Computed values

Q: What does r2SCAN meta-GGA give for Y3Ir2Pd (Cmmm)?
A: The ε″ (interband, 0.5 eV) is 73, the ε″ (interband, 0.75 eV) is 52, the ε″ (interband, 1 eV) is 31, the ε″ (interband, 1.25 eV) is 24, the ε″ (interband, 1.5 eV) is 19 and the ε″ (interband, 2 eV) is 10.